Simulation summary

With HSE06 on r²SCAN geometries, we obtain for the three-layer twin on (111) in carborundum (SiC) (F-43m) (both interfaces combined) a step in an electron's potential energy across the fault (going towards the cation face) of 0.257 eV.